Simulation summary

RuSe2 [Pa-3], neutral Se vacancy, 24-atom cell
functional: HSE06@PBE
calculated widest gap near the Fermi level: 0.838 eV
calculated gap between filled and empty levels: 0.838 eV
observed: undoped RuSe2 (Pa-3): band gap 0.9 eV